Calculated properties

Calculations on Mo2SiSe4S2 in P-3m1 (temperature: 300) with Boltzmann equation in the hybrid HSE06+D3 (remark: relaxed again to a volume 8% smaller than its try's) yield a HSE06-BTE ⟨κl⟩ at 300 K of 33.41 W m⁻¹ K⁻¹, a lattice thermal conductivity along the least conductive direction at 300 K (BTE, HSE06) of 1.60 W m⁻¹ K⁻¹, a κL,max/κL,min at 300 K (HSE06, BTE) of 30.88, a HSE06-BTE average phonon linewidth normalized by frequency at 300 K of 0.40 % and a κC/(κP + κC) at 300 K (phonon BTE, HSE06) of 0.37 %.
With Meep, on r²SCAN with the gap of HSE06, we obtain for Sn3WO6 in C2/c an extinction ratio of the wire-grid polarizer at 193 nm of 38.2 dB and an optical transmittance of the wire grid at a wavelength of 193 nm of 28 %.
With r²SCAN, we obtain for ScZrN2 (scandium zirconium nitride) in P4/mmm a K0 of 239 GPa.
With r²SCAN, we obtain for a (110)-oriented surface of BiSbO2S in Cmc21 a γ_surf of 0.31 J m⁻².
With r²SCAN, we obtain for C15 ZrMo2 in Fd-3m an rms Fermi velocity of 6.00 10⁵ m/s.
With Boltzmann equation in the hybrid HSE06, we obtain for 3R-copper scandium oxide (temperature: 300) a HSE06 lattice thermal conductivity κ_lat at 300 K, averaged over x, y and z of 32.5 W m⁻¹ K⁻¹, a lattice thermal conductivity along the least conductive direction at 300 K (BTE, HSE06) of 25.09 W m⁻¹ K⁻¹, a κL,max/κL,min at 300 K (HSE06, BTE) of 1.88, a HSE06-BTE average phonon linewidth normalized by frequency at 300 K of 1.17 % and a κC/(κP + κC) at 300 K (phonon BTE, HSE06) of 0.46 %.
Calculations on the Y-Mg compound YMg9 in R-3m with r²SCAN yield a magnetic moment of 0.00 μB/atom.
With HSE, we obtain for KTlRe2O8 (potassium thallium rhenium oxide) in P1 a calculated smallest direct band-gap energy Eg,dir of 4.60 eV.
With r²SCAN, we obtain for AgAuIn2S4 (silver gold indium sulfide) in I-4 a magnetic moment of 0.00 μB/atom.
With r²SCAN+U, we obtain for BeCoCr4O8 (beryllium cobalt chromium oxide) in F-43m (temperature: 300) a four-phonon contribution to the total scattering rate of heat-carrying phonons at 300 K (BTE, r2SCAN+U) of 4.0 % and a phonon mean free path at 50% cumulative lattice thermal conductivity at 300 K (BTE, r2SCAN+U) of 78.0 nm.
With r²SCAN, we obtain for Sc2MoC3 (scandium molybdenum carbide) in P-3m1 a calculated bandgap of 0.00 eV.
With r²SCAN, we obtain for beta′-CuZn a r2SCAN resistivity of a square wire of width 8 nm at 300 K of 11.3 micro-ohm cm.
With GGA-PBEsol, we obtain for a (211)-oriented surface of Mo2TcGe (molybdenum technetium germanide) in P42/mmc an electron work function of 4.40 eV.
Calculations on the Ho-Mn-Cu compound Ho3Mn2Cu7 in R-3m with revTPSS yield a ΔHf of -0.11 eV atom⁻¹.
With r²SCAN, we obtain for Al4Rh2O9 in C2/m an a-axis lattice thermal conductivity at 300 K (r2SCAN, phonon BTE) of 28.03 W m⁻¹ K⁻¹, a lattice thermal conductivity along the b axis at 300 K (BTE, r2SCAN) of 40.63 W m⁻¹ K⁻¹, a lattice contribution to the c-axis thermal conductivity at 300 K from Boltzmann transport theory at the r2SCAN level of 18.98 W m⁻¹ K⁻¹, a MFP below which phonons contribute 50% of κ_lat at 300 K (r²SCAN, BTE) of 64.6 nm, a mean κ_lat at 300 K with no phonon–isotope scattering (r2SCAN phonon BTE) of 28.76 W m⁻¹ K⁻¹ and a relative weight of four-phonon processes in the scattering of heat-conducting phonons at 300 K (r2SCAN Boltzmann transport) of 2.3 %.
With r²SCAN+rVV10, we obtain for Pt3Ga2Sb in Cmcm a mean atomic volume of 17.9 Å^3/atom.
Calculations on W4Se5S3 in R3m with r²SCAN+rVV10 yield a mean atomic volume of 19.7 Å^3/atom.
With HSE, we obtain for Sr4Mg8In3Ga3Al2N16 in Pm a calculated bandgap of 2.57 eV.
Calculations on Pt3Te (platinum telluride) in I4/mmm with r²SCAN+D4 yield a magnetic moment of 0.00 μB/atom.
Calculations on the Ga-Al compound GaAl4 in I4/mmm with G0W0@r²SCAN yield a τe at 2 eV (G₀W₀) of 14.7 fs, a hot-electron inelastic mean free path at 2 eV calculated with G0W0 of 22.9 nm, a hot-electron inelastic mean free path at 5 eV calculated with G0W0 of 4.7 nm, a hot-hole lifetime at 2 eV (G0W0) of 12.0 fs and a G0W0 hole inelastic mean free path at 2 eV of 17.1 nm.
Calculations on Pt6AsS11 in P2/m with HSE yield a calculated smallest direct band-gap energy Eg,dir of 1.53 eV.
With r²SCAN, we obtain for a (103)-oriented surface of In16O17 (indium oxide) in I-4m2 (remark: may be polar) a γ_surf of 0.74 J m⁻².
With HSE, we obtain for Ag2MgSiO4 in I-4 (remark: or more) a smallest HSE06 direct gap between the first and second conduction bands near the band edge of 3 eV.
With r²SCAN+rVV10, we obtain for the (0001) surface of Y4BiTe4 in P-3m1 a γ_surf of 0.13 J m⁻².